Computed values

## Ge vacancy near the SiO2/Si0.5Ge0.5(001) interface (Si0.5Ge0.5 strained to Si), 4.9 Å from interface 2 on the Si0.5Ge0.5 side, at a site with 2 Ge and 2 Si nearest neighbours
HSE06 hybrid DFT results
remark: one site in one model; one charge is only metastable; not converged with the cell's size; this method missed its lab check
transition level above valence band of Si0.5Ge0.5 (+1/0): -0.24 eV
transition level below conduction band of Si0.5Ge0.5 (+1/0): 0.98 eV
transition level above valence band of amorphous SiO2 (+1/0): 4.45 eV
transition level below conduction band of amorphous SiO2 (+1/0): 3.02 eV

## (101)-oriented alpha-cristobalite SiO2 with 4.9 Q3 Si-OH surface sites per nm², band of the rock of CH3 bonded to N (mixed with the bend of NH bonded to Hf and N; the lower in wavenumber of 2 such; one mode per cell) at the reacting site after the step O-HfCl3* + Me2NNH2 → O-HfCl2(NHNMe2)* + HCl (earlier: HfCl4 binds at O-H and loses Cl as HCl), cell area 1.6 nm²
rev-vdW-DF2 results
remark: not checked against measurements; the product may have lower forms
infrared intensity (per cell, field normal to the surface): 0.0 km/mol

## short-circuited Ru/wz-AlN/Ru heterostructure with all layers (0001)-oriented, 8 cation planes thick, hcp Ru strained to fit the film, abrupt single-domain model, with 2/3 N added for each outermost cation at its top interface
PBEsol on r2SCAN+rVV10 geometries results
remark: not checked against measurements
difference between the polarities in the two interfaces' mean electron barrier (polarized up minus down): 0.55 eV
energy difference between the polarities (polarized up minus down): -1.46 J/m²

## a single Zn adatom at an A step (with a square microfacet) of Ru(0001)
transition-state theory on r2SCAN+rVV10 with PBEsol's prefactor results
remark: this method missed its lab check on barriers; the program warned about an electronic state; the slab's magnetism may be an artefact
rate per path of descending the step by a hop (25 °C): 2.4e+08 s⁻¹
rate per path of descending the step by a hop (100 °C): 1.4e+09 s⁻¹
rate per path of descending the step by a hop (250 °C): 1.1e+10 s⁻¹
rate per path of descending the step by a hop (400 °C): 3.5e+10 s⁻¹

## 4H-carborundum, vacant C site neighboring Sc substituting for Si, 4H polytype, charge +1, on the C site with 4 Si at 1.88 to 1.90 Å and the Si site with 4 C at 1.88 to 1.89 Å, atom: Sc with 4 C at 2.12 to 2.90 Å, part of the defect
PBEsol ΔSCF on r2SCAN geometries results
remark: such values missed their lab check, which had only other elements
core-level Sc 2p binding-energy shift (relative to Sc on Si's site at charge -1): 1.54 eV

## the reaction Hf(NH)Cl2* → HfNCl2* + H* on Hf/N-terminated HfN(100)
RPBE//rev-vdW-DF2 results
remark: this method puts whole depositions too far uphill
reaction energy (each species adsorbed separately): -0.09 eV

## a single Al adatom on Al(111) with W in a quarter of its top layer
transition-state theory on r2SCAN+rVV10 results
remark: not checked against measurements; the added element's arrangement is assumed; the prefactor is assumed, and may be tenfold off
rate per path of exchange with a surface atom (25 °C): 1.8e+10 s⁻¹
rate per path of exchange with a surface atom (100 °C): 5.4e+10 s⁻¹
rate per path of exchange with a surface atom (250 °C): 1.8e+11 s⁻¹

## Ga in place of one Ti atom 4.2 Å below the TiN(100) surface
rev-vdW-DF2 results
height of Ga above the clean surface's top atoms: -4.29 Å
displacement of Ga from the lattice site: 0.05 Å
distance from Ga to the nearest N: 2.08 Å
Bader charge of Ga: 1.61 e
largest displacement of a host atom: 0.05 Å